Al(CH3)2* + RhCl3* -> Al(CH3)2Cl* + RhCl2* on Al/Rh-terminated RhAl (110) was studied in rev-vdW-DF2 (remark: this method missed its lab check; close to its periodic image, so may depend on the cell's size; no saddle, as the path falls straight to the products; the top lies below the separated reactants or products), where its barrier along the proposed path, relative to the separately adsorbed reactants equals -0.27 eV.

Within rev-vdW-DF2, *MoBr2 + *H → *MoBr + *HBr on Mo(111) (remark: this method missed its lab check; probably too high; no saddle, and the path may rise further; the top lies below the separated reactants or products) is found to have a barrier along the proposed path, relative to the separately adsorbed reactants of 2.26 eV.

Within rev-vdW-DF2, the reaction Al(CH3)2* + RuOF4* → Al(CH3)2F* + RuOF3* on Ru(0001) (remark: this method missed its lab check; no saddle, as the path falls straight to the products; a reactant or product has no intact minimum; further bonds break past the saddle; the top lies below the separated reactants or products) is found to have a barrier along the proposed path, relative to the separately adsorbed reactants of -0.12 eV.